First-principles data

[r2SCAN] MgZn5O6 [C222, No. 21], -1.6% biaxial strain in the (010) plane: electron effective mass = 0.23 m_e
[r2SCAN] Sc2MnPt9 [I4/mmm], I4/mmm order with 56% unlike pairs: calculated band gap = 0.00 eV